At the DFT (r2SCAN) level, delta-Pd2Al3 [P-3m1] shows an enthalpy of formation of -0.82 eV/atom.
At the DFT (r2SCAN) level, B2 PdAl [Pm-3m] shows an average DOS within approximately ±0.4 eV of the Fermi level of 0.302 states/eV per atom, an arithmetic mean of the Voigt and Reuss shear moduli of 58.74 GPa, an E_Hill of 158.1 GPa, an elastic tensor component C11 of 210.9 GPa, an elastic tensor component C12 of 150.3 GPa and an elastic tensor component C44 of 91.34 GPa.
According to hybrid DFT (HSE06), MgIr2CoC [P4/mmm] (remark: doubtful: it includes the strain energy of another functional's geometry) has an enthalpy of formation of -0.18 eV/atom.
At the DFT-LDA level, Mo4C3 [R-3m] shows an average DOS within approximately ±0.4 eV of the Fermi level of 0.562 states/eV per atom.
At the EAM (force field) level, Ta2Mo3W3 [Pmmm] (1 + 1 superlattice) shows an arithmetic mean of the Voigt and Reuss shear moduli of 119.1 GPa, an E_Hill of 310.3 GPa, a VRH Poisson's ratio of 0.302, a polycrystalline longitudinal sound velocity of 5.234 km s⁻¹, a transverse elastic wave velocity in the polycrystal of 2.785 km s⁻¹ and a θD from elastic constants of 365.9 K.
At the WC level, MnFeW2P4 [P-6m2] (2 + 2 superlattice) (remark: doubtful: it includes the strain energy of another functional's geometry) shows an enthalpy of formation of -0.54 eV/atom.
At the DFT (PBEsol) level, ordered Fe2CoSi0.5Ge0.5 [P-4m2] ((1,1) superlattice) shows a cell volume per atom of 10.9 Å3/atom.
According to hybrid DFT (HSE06), Zn4HgCdSe2Te4 [C222] ((1,1) superlattice) has a cell volume per atom of 26.0 Å3/atom.